Calculated properties

Compound, Space group, System, Theory, Result
Sc3TiIn4, I4/mmm, on the lattice of LuSc3In4, optB88-vdW, DOS within ~0.2 eV of EF 0.762 states/eV per atom; DOS spin polarization near EF 17.51 %; max. atomic spin moment ms 0.980 μB
Ir3In, Pm-3m, -, sX-LDA, DOS within ~0.2 eV of EF 0.606 states/eV per atom
PtLiZn, I4mm, -, DFT (PBEsol), DOS within ~0.2 eV of EF 0.260 states/eV per atom; ⟨vF⟩ 7.304 10⁵ m/s; ħω_p (directional average) 6.047 eV; intraband plasma frequency ωp (E ∥ ab) 5.226 eV; ωp ∥ c 7.420 eV; directionally averaged resistivity–mean free path product 12.61 10⁻¹⁶ Ω m²
BaTaN2, R-3m, -, DFT-LDA, DOS within ~0.2 eV of EF 0.371 states/eV per atom; ⟨vF⟩ 5.732 10⁵ m/s
HfPdAuGa, F-43m, -, r2SCAN+rVV10, DOS within ~0.2 eV of EF 0.377 states/eV per atom; ⟨vF⟩ 6.831 10⁵ m/s
Sn3S3Se2Te, P3m1, -, HSEsol+SOC, DOS within ~0.2 eV of EF 0.130 states/eV per atom
YIn2S3, P-3m1, -, PBEsol+SOC, DOS within ~0.2 eV of EF 0.377 states/eV per atom
TaTi2SiC4, P3m1, -1.6% uniaxial strain along [0001], HSE06 hybrid DFT, DOS within ~0.2 eV of EF 0.193 states/eV per atom; energy relative to the unstrained structure 2.246 meV per atom; applied uniaxial stress (σ > 0 for tension) -3.503 GPa
Ag3CuAl4, P4/mmm, -, DFT-LDA, DOS within ~0.2 eV of EF 0.357 states/eV per atom
La3In2, Immm, -3.6% biaxial strain in the (010) plane, r2SCAN meta-GGA, DOS within ~0.2 eV of EF 0.728 states/eV per atom; energy relative to the unstrained structure 18.61 meV per atom; mean in-plane normal stress in the tension-positive convention -2.732 GPa
VPd2, Immm, -, HSE06 hybrid DFT, DOS within ~0.2 eV of EF 0.633 states/eV per atom; ⟨vF⟩ 5.335 10⁵ m/s
Ta4NbW, C2/m, -1.6% biaxial strain in the (010) plane, r2SCAN+D3(BJ), DOS within ~0.2 eV of EF 1.070 states/eV per atom; energy relative to the unstrained structure 8.946 meV per atom; mean in-plane normal stress in the tension-positive convention -5.181 GPa